First-principles data

Q: What does GGA-PBE give for CaCu2O2 (calcium copper oxide) (I4_1/amd, No. 141) (+0.75% shear, axes [110] and [001]) (remark: doubtful: the cell may not be fully relaxed)?
A: The energy relative to the unstrained cell is 0.033 meV/atom and the shear stress is 0.148 GPa.

Task: estimate the DFT-LDA result for Pb4 Se1 Te3 (R-3m, No. 166) (-1.2% isotropic strain within the (0001) plane).
Answer: energy relative to the unstrained cell 2.002 meV/atom and mean in-plane stress, positive in tension -0.849 GPa

Q: What does GGA-PBEsol give for S5 Se3 Sn4 (Cm, No. 8) (-2% isotropic strain within the (001) plane)?
A: The energy relative to the unstrained cell is 5.998 meV/atom and the mean in-plane stress, positive in tension is -2.000 GPa.

Q: What does GGA-PBE give for Ruddlesden-Popper Sr2HfO4 (under uniaxial strain of -2% in the [100] direction)?
A: The energy relative to the unstrained cell is 5.038 meV/atom and the uniaxial stress, positive in tension is -5.189 GPa.

Q: What does r²SCAN give for Ge1 In2 O7 Si1 (Cm, No. 8) (+3% isotropic strain within the (001) plane)?
A: The energy relative to the unstrained cell is 11.99 meV/atom and the mean in-plane stress, positive in tension is 5.355 GPa.

Task: estimate the CHGNet 0.3.0 (machine-learned potential) result for TiN (P63/mmc) (-1% uniaxial strain along [11-20]).
Answer: energy relative to the unstrained cell 0.502 meV/atom and uniaxial stress, positive in tension -1.968 GPa

Q: What does GGA-PBE give for SnSi4C5 (P3m1) (+2% uniaxial strain along [0001])?
A: The energy relative to the unstrained cell is 6.397 meV/atom and the uniaxial stress, positive in tension is 8.776 GPa.

Task: estimate the PET-OMat-S (machine-learned potential) result for tungsten diphosphide (C2/m, No. 12) (-1.5% (001) biaxial strain, out-of-plane dimension fixed).
Answer: energy relative to the unstrained cell 7.959 meV/atom and mean in-plane stress, positive in tension -5.936 GPa